Calculated properties

single chromium adatom at an A-type step, with its square microfacet, on Ir(111) | transition-state theory on PBEsol with r²SCAN+rVV10's prefactor (remark: the same calculation in r2SCAN+rVV10 missed its lab check on barriers; the prefactor is assumed, and may be tenfold off) | rate constant k(25 °C) per path for descent of the step by the exchange mechanism 0.088 s⁻¹ | rate constant k(100 °C) per path for descent of the step by the exchange mechanism 44 s⁻¹ | rate constant k(250 °C) per path for descent of the step by the exchange mechanism 53000 s⁻¹ | rate constant k(400 °C) per path for descent of the step by the exchange mechanism 2.7e+06 s⁻¹
isolated Nb(ads) at step B (triangular microfacet) of Ru(0001) | transition-state theory on PBEsol (remark: the same calculation in r2SCAN+rVV10 missed its lab check on barriers; the prefactor is assumed, and may be tenfold off) | rate constant k(25 °C) per path for descent of the step by the exchange mechanism 730 s⁻¹ | rate constant k(100 °C) per path for descent of the step by the exchange mechanism 62000 s⁻¹ | rate constant k(250 °C) per path for descent of the step by the exchange mechanism 9.9e+06 s⁻¹ | rate constant k(400 °C) per path for descent of the step by the exchange mechanism 1.7e+08 s⁻¹
single platinum adatom at an A-type step, with its square microfacet, on Au(111) | transition-state theory on RPBE with r²SCAN+rVV10's prefactor (remark: the same calculation in r2SCAN+rVV10 missed its lab check on barriers; the prefactor is assumed, and may be tenfold off; only a scale, as the barrier is under 3 kT) | rate constant k(25 °C) per path for descent of the step by the exchange mechanism 1.6e+12 s⁻¹ | rate constant k(100 °C) per path for descent of the step by the exchange mechanism 1.6e+12 s⁻¹ | rate constant k(250 °C) per path for descent of the step by the exchange mechanism 1.6e+12 s⁻¹ | rate constant k(400 °C) per path for descent of the step by the exchange mechanism 1.6e+12 s⁻¹
single bismuth adatom at an A-type step, with its square microfacet, on Hf(0001) | transition-state theory on RPBE with PBEsol's prefactor (remark: the same calculation in r2SCAN+rVV10 missed its lab check on barriers; the slab's magnetism may be an artefact; the prefactor is assumed, and may be tenfold off) | rate constant k(25 °C) per path for descent of the step by the exchange mechanism 260 s⁻¹ | rate constant k(100 °C) per path for descent of the step by the exchange mechanism 22000 s⁻¹ | rate constant k(250 °C) per path for descent of the step by the exchange mechanism 3.3e+06 s⁻¹ | rate constant k(400 °C) per path for descent of the step by the exchange mechanism 5.5e+07 s⁻¹
single Ti atom adsorbed at a close-packed step of Ni(100) | transition-state theory on RPBE (remark: the same calculation in r2SCAN+rVV10 missed its lab check on barriers; the prefactor is assumed, and may be tenfold off) | rate constant k(25 °C) per path for descent of the step by the exchange mechanism 56000 s⁻¹ | rate constant k(100 °C) per path for descent of the step by the exchange mechanism 2e+06 s⁻¹ | rate constant k(250 °C) per path for descent of the step by the exchange mechanism 1.2e+08 s⁻¹ | rate constant k(400 °C) per path for descent of the step by the exchange mechanism 1.1e+09 s⁻¹
single Hf atom adsorbed at a close-packed step of Nb(110) | transition-state theory on r²SCAN+rVV10 with PBEsol's prefactor (remark: this method missed its lab check on barriers; the slab's magnetism may be an artefact; the prefactor is assumed, and may be tenfold off) | rate constant k(25 °C) per path for descent of the step by the exchange mechanism 9100 s⁻¹ | rate constant k(100 °C) per path for descent of the step by the exchange mechanism 380000 s⁻¹ | rate constant k(250 °C) per path for descent of the step by the exchange mechanism 2.6e+07 s⁻¹ | rate constant k(400 °C) per path for descent of the step by the exchange mechanism 2.8e+08 s⁻¹
single chromium adatom at an A-type step, with its square microfacet, on Rh(111) | transition-state theory on r²SCAN+rVV10 with PBEsol's prefactor (remark: this method missed its lab check on barriers; the slab's magnetism may be an artefact; the prefactor is assumed, and may be tenfold off) | rate constant k(25 °C) per path for descent of the step by the exchange mechanism 2400 s⁻¹ | rate constant k(100 °C) per path for descent of the step by the exchange mechanism 160000 s⁻¹ | rate constant k(250 °C) per path for descent of the step by the exchange mechanism 2e+07 s⁻¹ | rate constant k(400 °C) per path for descent of the step by the exchange mechanism 2.9e+08 s⁻¹
a single Fe adatom at a B step (with a triangular microfacet) of Cu(111) | transition-state theory on r²SCAN+rVV10 (remark: this method missed its lab check on barriers; the prefactor is assumed, and may be tenfold off) | rate constant k(25 °C) per path for descent of the step by the exchange mechanism 4.3e+09 s⁻¹ | rate constant k(100 °C) per path for descent of the step by the exchange mechanism 1.5e+10 s⁻¹ | rate constant k(250 °C) per path for descent of the step by the exchange mechanism 6.1e+10 s⁻¹
single Pd atom adsorbed at a close-packed step of Ta(110) | transition-state theory on PBEsol (remark: the same calculation in r2SCAN+rVV10 missed its lab check on barriers; the prefactor is assumed, and may be tenfold off) | rate constant k(25 °C) per path for descent of the step by the exchange mechanism 1.1e-06 s⁻¹ | rate constant k(100 °C) per path for descent of the step by the exchange mechanism 0.0047 s⁻¹ | rate constant k(250 °C) per path for descent of the step by the exchange mechanism 68 s⁻¹ | rate constant k(400 °C) per path for descent of the step by the exchange mechanism 14000 s⁻¹
a single Re adatom at a B step (with a triangular microfacet) of Re(0001) | transition-state theory on RPBE with r²SCAN+rVV10's prefactor (remark: the same calculation in r2SCAN+rVV10 missed its lab check on barriers; the prefactor is assumed, and may be tenfold off) | rate constant k(25 °C) per path for descent of the step by the exchange mechanism 0.29 s⁻¹ | rate constant k(100 °C) per path for descent of the step by the exchange mechanism 110 s⁻¹ | rate constant k(250 °C) per path for descent of the step by the exchange mechanism 110000 s⁻¹ | rate constant k(400 °C) per path for descent of the step by the exchange mechanism 4.6e+06 s⁻¹
single Ir atom adsorbed at a close-packed step of V(110) | transition-state theory on PBEsol (remark: the same calculation in r2SCAN+rVV10 missed its lab check on barriers; the prefactor is assumed, and may be tenfold off) | rate constant k(25 °C) per path for descent of the step by the exchange mechanism 7.2e+06 s⁻¹ | rate constant k(100 °C) per path for descent of the step by the exchange mechanism 8.4e+07 s⁻¹ | rate constant k(250 °C) per path for descent of the step by the exchange mechanism 1.4e+09 s⁻¹ | rate constant k(400 °C) per path for descent of the step by the exchange mechanism 6.4e+09 s⁻¹
single manganese adatom at an A-type step, with its square microfacet, on Pt(111) | transition-state theory on PBEsol (remark: the same calculation in r2SCAN+rVV10 missed its lab check on barriers; the prefactor is assumed, and may be tenfold off) | rate constant k(25 °C) per path for descent of the step by the exchange mechanism 47000 s⁻¹ | rate constant k(100 °C) per path for descent of the step by the exchange mechanism 1.7e+06 s⁻¹ | rate constant k(250 °C) per path for descent of the step by the exchange mechanism 9.8e+07 s⁻¹ | rate constant k(400 °C) per path for descent of the step by the exchange mechanism 9.4e+08 s⁻¹